First-principles data

formula  space group  functional  remark  net spin moment [μB/atom]
Mg4V4B6O5  R-3m  PBE  -  0.00
double perovskite WMgLaNaO₆  C2/m  HSE06  -  0.00
Ni₃Fe₂Y  Cmmm  r2SCAN  -  1.09
Tl2Lu2CdTe5  P3m1  PBE  -  0.00
RuCr₂O₆  Cmmm  PBE  -  0.28
barium ditelluride  Pa3̄  PBE  -  0.00
Ru₂Gd₃Ge₃  Cmcm  r2SCAN  the magnetic order is undecided  2.68
RaSrTh2O6  Pmn21  r2SCAN  -  0.00
manganese monoselenide  Pm3̄n  r2SCAN  -  0.00
IrSi₃BP₄  P1  PBE  -  0.00
CdPdTi₄  P4/mmm  r2SCAN  -  0.00
CrNaH₄  P2₁  HSE06  -  0.00